{"compound": "Sc3Ni2Ga", "space_group": "P4/mmm", "system": "Cu_Ni defect, 1/8 substitution", "method": "TM", "remark": "doubtful: it includes the strain energy of another functional's geometry", "energy of substitution [eV]": 0.38}
{"compound": "IrPTe", "space_group": "Pca2_1", "system": "(010) facet, 12.1 Å thick", "method": "HSE06", "calculated min. direct gap [eV]": 1.335}
{"compound": "TiAu4Zn3", "space_group": "P4/mmm", "method": "r2SCAN", "a-axis length [Å]": 4.478, "c [Å]": 6.385}
{"compound": "YbAu3", "space_group": "Pmmn", "method": "PBEsol", "remark": "doubtful", "density of electronic states g(E) within roughly 0.2 eV on either side of the Fermi level [states/eV per atom]": 2.464}